r2SCAN+rVV10 gives pseudomorphic W/Rh(110) (remark: this method missed its lab check on wetting; the slab's magnetism may be an artefact) a layer 1 addition energy per atom, relative to the equilibrium bulk metal (negative: wets) of 0.43 eV, a formation energy per atom of monolayer 2 relative to the unstrained bulk metal of 0.49 eV, a formation energy per atom of monolayer 3 relative to the unstrained bulk metal of 0.43 eV, a change in surface free energy from the first ML at 0 K, with the metal chemical potential set to the bulk metal of 0.68 J/m², an adsorption energy per atom of the first monolayer, free-atom reference (positive = exothermic) of 7.92 eV and a subsurface burial energy of the first monolayer, per atom (negative if burial is favored) of -0.99 eV.
r2SCAN+rVV10 gives one Fe atom on free-standing graphene with a six-atom hole (one ring) whose 6 rim atoms each carry one H (remark: not checked against measurements; a lower path may be missing) a penetration barrier through the sheet from the landing site of 1.31 eV.
PBEsol ΔSCF on r2SCAN+rVV10 geometries gives a C atom (bonded to 3 H and N; one of 2 alike) of intact adsorbed HNMe2 on clean (110) surface of NiAl (coverage 1.08 per nm²) (remark: its lab check passed, but had no case like this; the hole is probably overscreened in this small cell) a C 1s core-level binding energy relative to E_F (calibrated against one experimental peak) of 286.00 eV.
DFT (LDA) gives monoclinic (P21/c) Hf0.5Zr0.5O2 with Sr on 3.12% of the cation sites and compensating vacancies on 1.56% of the O sites (clamped to the polar phase's (111) plane at +3% biaxial strain, in its own lowest orientation, one quasi-random Zr16Hf15SrO63 cell) (remark: not checked against measurements) a mean strain-clamped static permittivity, electronic plus ionic of 19.7, an ε_⊥ at constant strain (long axis ≈55°, twofold axis ≈55° to the film normal, normal within the obtuse monoclinic angle) of 20.1, a ⟨ε_∞⟩ of 5.22, a lowest eigenvalue of the clamped static dielectric tensor of 16.3, an intermediate principal component of the static permittivity tensor (clamped) of 20.8 and a maximum principal value of the clamped static dielectric tensor (constant strain) of 22.0.
ωB97M-V//PBE0-D3(BJ) predicts that the gas-phase reaction GeH2(py) → GeH2 + pyridine (py: pyridine) (remark: not checked against measurements) has a bond dissociation enthalpy (BDE) at 298 K of 101.9 kJ mol⁻¹, a Gibbs free energy of reaction at 298 K and 1 bar of 61 kJ mol⁻¹, a Gibbs free energy of reaction at 500 K and 1 bar of 32 kJ mol⁻¹ and a Gibbs free energy of reaction at 700 K and 1 bar of 4 kJ mol⁻¹.
r2SCAN+rVV10 gives the reaction Si-H + HF → Si-F + H2 of one molecule with one Si-H bond in hydrogenated amorphous silicon nitride (SiN:H) with 20% H (modelled as Si44N62H26) (at one 1.48 Å bond picked for a low transition state, with the attacked Si bonded to H at 1.48, N at 1.71, N at 1.76 and N at 1.79 Å, and the leaving H to 1 Si, at the transition state) (remark: the glass is a bond-switching model; other bonds change too; the highest of 2 saddles; a higher saddle may lie on the way) a ν_imag (rest of the glass frozen) of 186 cm⁻¹, a Si–H distance for the scissile bond (attacked to departing atom) of 1.98 Å, a d(Si–F) between the attacked atom and the F from the molecule of 3.62 Å, an internuclear distance r from the transferred H to the F of the attacking molecule of 1.59 Å and a separation between the leaving and transferred hydrogen atoms of 0.80 Å.
RPBE//rev-vdW-DF2 gives C₂H₆/Rh(111) (remark: the same calculation in rev-vdW-DF2 missed its lab check) an adsorption energy E_ads (negative = bound) of 0.22 eV and a formation energy w.r.t. CH₄(g) + H₂(g) of 1.04 eV.
ωB97M-V without VV10//ωB97X-D3(BJ) gives gaseous GeMe3Et (name: ethyltrimethylgermane) a dipole moment of 0.10 D.